Calculations on the CHCCHCO* fragmentation step giving CHCCH* + CO* on an Rh(100) slab with r²SCAN+rVV10//rev-vdW-DF2 (remark: not checked against measurements) yield a reaction energy for separately adsorbed reactants and products of -0.70 eV.
Calculations on the reaction SiH2CH3* + H* → SiH2* + CH4(g) (elimination from an adsorbed fragment; the group's CH3 leaves with the other site's H) at neighbouring atoms of two dimers in one row (Ge-SiH2CH3 and Ge-H) on otherwise H-saturated Ge(001)(2×1) (2.56 nm² slab cell) with HSE06-D3(BJ)//r²SCAN+rVV10 (remark: not checked against measurements) yield a ΔE_rxn (separated products, best site found) of 0.88 eV.
Calculations on the CHC(C)CH(O)CC* fragmentation step giving CHC(C)CHO* + C2* on an Ir(100) slab with r²SCAN+rVV10//rev-vdW-DF2 (remark: not checked against measurements) yield a reaction energy for separately adsorbed reactants and products of -0.14 eV.
Calculations on Zr(CH3O)(CH3)* → Zr(CH3)* + CH3O* on aluminum-terminated D0₂₃-phase ZrAl3(110) with r²SCAN+rVV10//rev-vdW-DF2 (remark: this method puts whole depositions too far uphill) yield a reaction energy for separately adsorbed reactants and products of 0.38 eV.
With optB88-vdW//rev-vdW-DF2, we obtain for BHN(C(CH3)(NCH3))(CH3)* → BN(C(CH3)(NCH3))(CH3)* + H* on the Ru(10-11) surface (remark: not checked against measurements) a reaction energy for separately adsorbed reactants and products of -0.55 eV.
With optB88-vdW//rev-vdW-DF2, we obtain for the reaction HfCp(NH)Cl3* → HfCpCl3* + NH* on Hf/N-terminated HfN(100) (remark: this method puts whole depositions too far uphill) a reaction energy for separately adsorbed reactants and products of 1.39 eV.